Simulation summary

1. V_O defect in the interface region of a-Al2O3 on a-SiO2, depth in a-Al2O3 = 1.2 Å, relative to interface 1: r2SCAN (remark: one site in one model; a metastable level in HSE06; the glass itself may hold the carrier; the defect moves or rebonds away from this site; the same calculation in HSE06 missed its lab check) defect level (0/-1) above EV of a-Al2O3 4.19 eV, defect level (-1/-2) above EV of a-Al2O3 4.15 eV